Si(100)-(2×1), with one NH2 and one H on each dimer, and every NH2 on the same side of the row, band of the rock of NH2 bonded to Si (4 modes per cell) at the reacting site before the step N-H* + MoO2Cl2 → N-MoO2Cl* + HCl, 1.2 nm² cell by rev-vdW-DF2 -> harmonic band position averaged over modes with intensities as weights 844 cm-1
alpha-cristobalite SiO₂ (101) surface carrying 4.9 × 10¹⁴ single silanols/cm², band of the Hf-O stretch of O bonded to Hf and Si (mixed with the O-Si stretch of SiH3 bonded to O; one mode per cell) at the reacting site after the step Hf-O-H* + SiH3(NiPr2) → Hf-O-SiH3* + HNiPr2 (earlier: HfCl4 binds at O-H and loses Cl as HCl, then H2O replaces the grafted group's Cl with OH, releasing HCl (three times)), 1.6 nm² cell by DFT (PBEsol) (remark: such values missed their lab check in r2SCAN+rVV10; the product may have lower forms; less sure, as it couples to atoms that were held) -> ω_harm 382 cm-1
β-Si₃N₄(0001) surface terminated with 6.0 NH₂ and 6.0 NH per nm², band of the bend of CH bonded to two C and Hf (mixed with the C-C stretch of CH bonded to two C and Hf; the 3rd highest in wavenumber of 5 such; 6 modes per cell) at the reacting site after the step N-H* + Hf(MeCp)2Me(OMe) → N-Hf(MeCp)2(OMe)* + CH4, 1.5 nm² cell by r²SCAN+rVV10 (remark: such values missed their lab check in r2SCAN+rVV10; the product may have lower forms) -> harmonic band position averaged over modes with intensities as weights 1080 cm-1, harmonic wavenumber with deuterium substituted for hydrogen 859 cm-1
hydroxylated m-HfO₂(1̄11) with 2.3 terminal and 2.3 bridging OH groups per nm², band of the bend of OH bonded to two Hf (the 2nd highest in wavenumber of 5 such; one mode per cell) at the reacting site after the step O-HfCl3* + H2O → O-HfCl2(OH)* + HCl (earlier: HfCl4 binds at O-H and loses Cl as HCl), 1.3 nm² cell by DFT (PBEsol) (remark: such values missed their lab check in r2SCAN+rVV10; the product may have lower forms) -> ω_harm 735 cm-1
otherwise H-covered 3C-SiC(001)-2×1, band of the bend of CH bonded to C and Si (the higher in wavenumber of 2 such; one mode per cell) at the reacting site after the step C2H2(g) → C2H2* (at the two atoms of one dimer (bare Si and bare Si)), 1.5 nm² cell by rev-vdW-DF2 (remark: the product may have lower forms) -> ω_harm 1222 cm-1